crystal; symmetry; theory; result
ZrYO3; C2; DFT-r2SCAN; "Zr–O nearest-neighbor distance 2.07 Å; Y–O nearest-neighbor distance 2.19 Å"
type-I clathrate Si; -; DFT-r2SCAN; shortest Si–Si bond length 2.34 Å
RuCu2TlCl8; P-1; r2SCAN+U+rVV10; "Cu–Cl nearest-neighbor distance 2.23 Å; Ru–Cl nearest-neighbor distance 2.28 Å; Tl–Cl nearest-neighbor distance 3.10 Å"
Y2SiI2; R-3m; r2SCAN+rVV10; "Y–Si nearest-neighbor distance 2.88 Å; Y–I nearest-neighbor distance 3.15 Å"
HfAgNaTe3; P2_1/m; r2SCAN+rVV10; "Ag–Te nearest-neighbor distance 2.74 Å; Hf–Te nearest-neighbor distance 2.83 Å; Na–Te nearest-neighbor distance 3.26 Å"
M'-TaEuO4; -; DFT-r2SCAN; "Ta–O nearest-neighbor distance 1.87 Å; Eu–O nearest-neighbor distance 2.34 Å"
Yb8Cl17; C2/c; DFT-r2SCAN; Yb–Cl nearest-neighbor distance 2.70 Å
Mn4NbTa5; P4/mmm; DFT-r2SCAN; "Ta–Mn nearest-neighbor distance 2.64 Å; Ta–Nb nearest-neighbor distance 2.86 Å"
ZnY5Se4; I4/m; DFT-r2SCAN; "Y–Zn nearest-neighbor distance 2.82 Å; Y–Se nearest-neighbor distance 2.88 Å"
TaZnSr2O6; C2/m; DFT-r2SCAN; "Ta–O nearest-neighbor distance 1.97 Å; Zn–O nearest-neighbor distance 2.03 Å; Sr–O nearest-neighbor distance 2.54 Å"
ErH2Cl; P-3m1; r2SCAN+rVV10; "Er–H nearest-neighbor distance 2.11 Å; Er–Cl nearest-neighbor distance 2.73 Å"
ZnCdGeSe4; I-4; r2SCAN+rVV10; "Ge–Se nearest-neighbor distance 2.38 Å; Zn–Se nearest-neighbor distance 2.48 Å; Cd–Se nearest-neighbor distance 2.63 Å"
Y2PdZn3Al4; P-4m2; DFT-r2SCAN; "Zn–Al nearest-neighbor distance 2.44 Å; Pd–Al nearest-neighbor distance 2.49 Å; Y–Zn nearest-neighbor distance 3.15 Å"
LiRbSO4; P2_1/c; DFT-r2SCAN; "S–O nearest-neighbor distance 1.48 Å; Li–O nearest-neighbor distance 1.91 Å; Rb–O nearest-neighbor distance 2.88 Å"
LiAsSeS; Pm; DFT-r2SCAN; "As–S nearest-neighbor distance 2.18 Å; As–Se nearest-neighbor distance 2.53 Å; Li–S nearest-neighbor distance 2.68 Å"
Bi2IrCa8; C2/m; DFT-r2SCAN; "Ca–Ir nearest-neighbor distance 2.90 Å; Ca–Bi nearest-neighbor distance 3.28 Å"